Within ωB97X-D3(BJ), the gas-phase protolysis MnCp2 + HCOOH → Mn(HCOO)Cp + CpH (remark: a ground state's spin is unsure) is found to have a Mn-C distance (reacting bond in the first reactant) of 2.39 Å, a Mn-C Mayer bond order (reacting bond in the first reactant) of 1.41 and a Hirshfeld charge on the Mn in the first reactant of 0.37 e.